Computed values

| Formula | Symmetry | Theory | Remark | Top optical phonon [cm⁻¹] |
|---|---|---|---|---|
| RbCuF$_6$ | R-3m, No. 166 | GGA-PBEsol | without LO-TO splitting | 633 |